| Compound | Symmetry | Case | Functional | Remark | Result |
|---|---|---|---|---|---|
| CrTiHfN3 | P3m1 | neutral point defect V(Hf), 24-atom cell | LAK | not the ground state | density of electronic states g(E) within roughly 0.4 eV on either side of the Fermi level 0.335 states/eV per atom; spin polarization P close to the Fermi level 3.57 %; maximum local spin moment 2.704 μB |
| In4GaAl2N7 | Cm | Pb substituting for In (site 1 of 4), 1 in 8 | HSE06 hybrid DFT | - | calculated largest energy gap near the Fermi level 1.063 eV; calculated HOMO-LUMO gap 0.000 eV |